Calculated properties

- C18H26N2O14S2 in P-1: r2SCAN+rVV10 conduction-band density-of-states effective mass 7.5 m_0, effective density of states for electrons at T = 300 K 5.2e+20 cm^-3, energy offset of the second conduction band from the first 0.17 eV, mh 28 m_0, hole DOS mass mdh 13 m_0, effective density of states in the valence band at 300 K 1.2e+21 cm^-3
- BaAs2 in Pc: r2SCAN+rVV10 conduction-band density-of-states effective mass 0.79 m_0, effective density of states for electrons at T = 300 K 1.8e+19 cm^-3, energy offset of the second conduction band from the first 0.37 eV, mh 1.6 m_0, hole DOS mass mdh 3.0 m_0, effective density of states in the valence band at 300 K 1.3e+20 cm^-3
- Ba3Ir(CN)3 in P63/m: r2SCAN conduction-band density-of-states effective mass 0.70 m_0, effective density of states for electrons at T = 300 K 1.5e+19 cm^-3, energy offset of the second conduction band from the first 0.58 eV, mh 1.7 m_0, hole DOS mass mdh 4.9 m_0, effective density of states in the valence band at 300 K 2.8e+20 cm^-3
- parakeldyshite (ZrNa2Si2O7): r2SCAN conduction-band density-of-states effective mass 0.75 m_0, effective density of states for electrons at T = 300 K 1.6e+19 cm^-3, energy offset of the second conduction band from the first 0.18 eV, mh 3.7 m_0, hole DOS mass mdh 4.4 m_0, effective density of states in the valence band at 300 K 2.3e+20 cm^-3